DFT-HSE06 gives NaYTe2 (R-3m) a calculated E_gap of 1.90 eV.